{"compound": "rhombohedral Hf4Co2Cu", "space_group": "No. 166", "system": "under uniaxial strain of +2.4% in the [0001] direction", "method": "optB88-vdW", "N(E) within ~0.2 eV of E_F [states/eV per atom]": 0.998}